{"compound": "alpha-germanium", "system": "C_Ge-F_i associate, at the measured lattice, charge -1", "method": "r2SCAN", "remark": "such values missed their lab check; one k-point can split like atoms by about 0.3 eV", "initial-state chemical shift of the germanium 2p binding energy for one atom 1.6 Å from the centre of the defect, referenced to the perfect lattice [eV]": 0.24, "initial-state chemical shift of the germanium 2p binding energy for one atom 1.7 Å from the centre of the defect, referenced to the perfect lattice [eV]": 0.21, "initial-state Ge 2p core-level shift (CLS) in binding energy vs. pristine bulk, mean over 2 atoms 3.0 Å from the defect centre [eV]": 0.22, "initial-state Ge 2p core-level shift (CLS) in binding energy vs. pristine bulk, mean over 4 atoms 3.2 Å from the defect centre [eV]": -0.32, "initial-state Ge 2p core-level shift (CLS) in binding energy vs. pristine bulk, mean over 2 atoms 3.6 Å from the defect centre [eV]": -0.32, "initial-state Ge 2p core-level shift (CLS) in binding energy vs. pristine bulk, mean over 2 atoms 4.1 Å from the defect centre [eV]": -0.34}